Computed values

## bare Ir(111) surface, Br atom (in Br2Si; bonded to Si, and to Ir of the surface) of reacted SiBr4 (split into Br2Si (on Ir) and 2 × Br (on Ir)), adsorbate coverage of 0.98 per nm²
r2SCAN ΔSCF on r2SCAN+rVV10 geometries results
remark: not checked against measurements; other products may be lower
Br 3d5/2 XPS chemical shift referenced to Br bonded to Si in the free SiBr$_{4}$ molecule after addition of the adsorbate-free surface's work function: -2.03 eV
initial-state contribution to the Br 3d5/2 core-level shift relative to Br bonded to Si in gas-phase SiBr$_{4}$, with the work function of the adsorbate-free surface added: 0.78 eV
Br 3d5/2 BE shift due to final-state effects, referenced to Br bound to Si in SiBr$_{4}$ vapor (WF of the adsorbate-free surface added to the BE): -2.81 eV